Simulation summary

Tl2PbNiO6 (C2); r2SCAN+U; magnetic moment: 0.00 μB/atom
LiFe(SeO4)Cl (P21/m); r2SCAN+U; magnetic moment: 0.00 μB/atom
PaTiO4 (P2/c); r2SCAN; magnetic moment: 0.00 μB/atom
Ba4AuZn (P4/mmm); r2SCAN+rVV10; magnetic moment: 0.10 μB/atom
KCo4(PO4)3 (Pnnm); r2SCAN+U; magnetic moment: 0.30 μB/atom
Mn2CoRhAs2 (Pm); r2SCAN; magnetic moment: 1.11 μB/atom
Ni7(PO4)6 (C2/m); r2SCAN+U; magnetic moment: 0.00 μB/atom
BaSrVS4 (P21/m); r2SCAN+rVV10; magnetic moment: 0.14 μB/atom
La3PdSn3 (C2/m); r2SCAN; magnetic moment: 0.10 μB/atom
C10H8Cl2CuN2 (C2/c); r2SCAN+rVV10; magnetic moment: 0.04 μB/atom
Pu3Pd4 (R-3); r2SCAN; magnetic moment: 2.29 μB/atom
CeAmPo6 (Amm2); r2SCAN+rVV10; magnetic moment: 0.87 μB/atom
Ta3MoMn2 (P4/mmm); r2SCAN; magnetic moment: 0.05 μB/atom
Rb2KNpO4 (C2/m); r2SCAN; magnetic moment: 0.25 μB/atom
Ti6VAl3 (P21/m); r2SCAN; magnetic moment: 0.00 μB/atom
C12H20Cl2CuN4O12 (P-1); r2SCAN+rVV10; magnetic moment: 0.02 μB/atom
Pb2Mn3(HPO4)2(PO4)2 (P21/c); r2SCAN+U; magnetic moment: 0.00 μB/atom
CuFeCrS4 (P4122); r2SCAN; magnetic moment: 0.00 μB/atom
Cs2AgF5 (P4/mmm); r2SCAN; magnetic moment: 0.11 μB/atom
CoIr2 (Cmcm); r2SCAN; magnetic moment: 0.00 μB/atom
CoNiSi (Pnma); r2SCAN; magnetic moment: 0.21 μB/atom
Gd3AlS6 (Cmc21); r2SCAN; magnetic moment: 0.00 μB/atom
Sc2Mg2Co (I4/mmm); r2SCAN; magnetic moment: 0.00 μB/atom
NaAg2CrCl6 (P21/c); r2SCAN+U; magnetic moment: 0.30 μB/atom
MnPS3 (manganese phosphorus trisulfide) (P21/c); r2SCAN; magnetic moment: 0.00 μB/atom
Cs2UIBr5 (I4mm); r2SCAN+U; magnetic moment: 0.22 μB/atom
Rb3AgF7 (P4/mbm); r2SCAN; magnetic moment: 0.00 μB/atom
Cs3LiSc2Cl9 (P-3m1); r2SCAN+rVV10; magnetic moment: 0.07 μB/atom
Cs3Ag2Cl2F5 (I4/mmm); r2SCAN; magnetic moment: 0.00 μB/atom
CrIrAl2 (Fm-3m); r2SCAN; magnetic moment: 0.81 μB/atom
CuMnCl6 (C2/m); r2SCAN+U+rVV10; magnetic moment: 0.25 μB/atom
KTl2SnBr6 (P21/c); r2SCAN+rVV10; magnetic moment: 0.00 μB/atom